Computed values

Crystal & Case & Theory & Remark & Number of unpaired electrons (n$_α$ − n$_β$) at r = 0.7 Å & Number of unpaired electrons (n$_α$ − n$_β$) at r = 1.4 Å & Number of unpaired electrons (n$_α$ − n$_β$) at r = 1.8 Å \\
\hline
pair of neutral Os and Hg atoms in vacuum & lowest-energy state found, separate α and β spatial orbitals & scalar-relativistic Hartree-Fock & unlike r2SCAN's & 2 & 4 & 4 \\